Calculated properties

Ba$_2$AlNbO$_6$ in Fm$\bar{3}$m, No. 225; HSE06+BSE; binding energy of the lowest direct exciton 0.785 eV; refractive index at 589 nm with excitons 2.264